{"formula": "ordered In0.25Ga0.75As", "sg": "No. 6", "case": "Al(Ga) (site 1 of 3), 1/12 substitution", "xc": "EV93", "calculated widest gap near the Fermi level [eV]": 0.625, "calculated gap between filled and empty levels [eV]": 0.625, "observed": "In0.25Ga0.75As (alloy, F-43m): band gap 1.18 eV (film, strained on GaAs, optical measurement)"}
{"formula": "Ba2HfTe4", "sg": "No. 11", "xc": "DFT-HSE06", "calculated widest gap near the Fermi level [eV]": 2.193, "calculated gap between filled and empty levels [eV]": 2.193}
{"formula": "Ag3SiF7", "sg": "No. 8", "case": "Au(Ag) (3-fold site), 1/9 substitution", "xc": "DFT-HSE06", "calculated widest gap near the Fermi level [eV]": 2.775, "calculated gap between filled and empty levels [eV]": 2.775}
{"formula": "orthorhombic barium disilicide", "case": "Cl(Si) (site 1 of 3), with 6.25% chlorine", "xc": "DFT-HSE06", "calculated widest gap near the Fermi level [eV]": 0.524, "calculated gap between filled and empty levels [eV]": 0.524, "net spin moment of the cell [μB]": 1, "largest spin moment on one atom [μB]": 0.121, "observed": "undoped BaSi2 (orthorhombic, BaSi2 type, Pnma): band gap 1.3 eV (300 K, indirect; one of two listed values)"}
{"formula": "Al2GeSe", "sg": "I-42d", "case": "P substituting for Se, 1 in 10", "xc": "vdW-DF-C09", "calculated widest gap near the Fermi level [eV]": 1.188, "calculated gap between filled and empty levels [eV]": 0.000}
{"formula": "CdZn2S2Se", "sg": "Cm", "case": "Hg substituting for Cd (next to 4 S), 1 in 6", "xc": "DFT-HSE06", "calculated widest gap near the Fermi level [eV]": 2.226, "calculated gap between filled and empty levels [eV]": 2.226}
{"formula": "cubic perovskite barium zirconate", "case": "neutral F(i), 40-atom supercell", "xc": "DFT-HSE06", "calculated widest gap near the Fermi level [eV]": 2.214, "calculated gap between filled and empty levels [eV]": 2.163, "net spin moment of the cell [μB]": 1, "largest spin moment on one atom [μB]": 0.670, "observed": "undoped BaZrO3 (cubic perovskite, Pm-3m): band gap 5.3 eV"}
{"formula": "SiSn", "sg": "C2", "case": "Sb substituting for Sn (site 3 of 5), 1 in 15", "xc": "DFT-HSE06", "calculated widest gap near the Fermi level [eV]": 0.457, "calculated gap between filled and empty levels [eV]": 0.000}